First-principles data

r2SCAN meta-GGA predicts that monoclinic GaAlAsSb (Cm) has a shortest distance between two atoms of 2.571 Å.

HISS gives Co2AgSn4 (R-3m) a theoretical band gap of 0.00 eV.

r2SCAN meta-GGA predicts that P at the As position (site 1 of 2) in orthorhombic In4NAs3 (Amm2) (1 in 12) has a density of states within about 0.4 eV of the Fermi level of 0.146 states/eV per atom.

HSE06 hybrid DFT gives the neutral O interstitial in tetragonal AgHg2InS4 (I-42m) (32-atom cell, from the pure elements) (remark: doubtful: it includes the strain energy of another functional's geometry) a defect formation energy of 0.04 eV.

r²SCAN+rVV10 gives Cu substituting for Sb in rhombohedral Sb2Te3 (R-3m) (25% Cu) a lattice constant a of 4.165 Å, a lattice constant c of 29.39 Å, a mean distance from the doped site to its 6 nearest neighbours of 2.798 Å and a change in volume per atom of -10.28 %.

PBEsol+SOC gives a (0001) thin film of RuIr2Co2 (about 10 Å thick (on the ordered crystal's own axes), with Cu for the outermost Ir) a net moment of 0.45 μB per atom.

DFT (PBEsol) gives W at the Nb position in rhombohedral Mg4ZrNb3N8 (R-3m) (1 in 6) a substitution energy of 1.74 eV.

DFT-LDA predicts that Hg substituting for Sb (3-fold site) in stibnite Sb2S3 (Pnma) (1 in 16) (remark: doubtful) has a net spin moment of the cell of 0.001 μB and a largest spin moment on one atom of 0.000 μB.

PET-OMAD-S (machine-learned potential) gives a neutral Sn vacancy (site 2 of 5) in Sn5Ge4Si (Cm) (30-atom cell, from the pure elements) a defect formation energy of 1.31 eV.

HSE06 hybrid DFT gives P at the C position in rhombohedral Y5C (R-3m) (1 in 4) a substitution energy of -1.83 eV.

DFT (PBEsol) predicts that Sb substituting for Te (site 1 of 2) in Ag2Ga2STe3 (C2) (1 in 12) (remark: doubtful: the moment doesn't fit the electron count, so bands are partly filled on this k-mesh) has a net spin moment of the cell of 0.889 μB and a largest spin moment on one atom of 0.182 μB.

HSE06 hybrid DFT gives a neutral Ti vacancy (15-fold site) in Ti10PtSb5 (I422) (32-atom cell) a density of states within about 0.4 eV of the Fermi level of 0.601 states/eV per atom.

DFT-LDA gives the (11-20) surface of hexagonal KTl (P6_3/mmc) (10.7 Å film) (remark: doubtful: it includes the strain energy of another functional's geometry) a surface energy of 0.35 J/m².

HSEsol gives the (100) surface of orthorhombic CoCrAs2 (Pmn2_1) (6.9 Å film) a density of states within about 0.4 eV of the Fermi level of 0.319 states/eV per atom, a spin polarisation near the Fermi level of 5.35 % and a largest spin moment on one atom of 3.382 μB.

MACE-MPA-0 (machine-learned potential) gives a neutral Ni monovacancy in tetragonal La2CoNiN (P4/mmm) (30-atom cell, from the pure elements) a defect formation energy of 0.37 eV.

SevenNet-l3i5 (machine-learned potential) predicts that the (11-20) surface of hexagonal TiNbAlN (P-6m2) (7.5 Å film) has a surface energy of 1.73 J/m².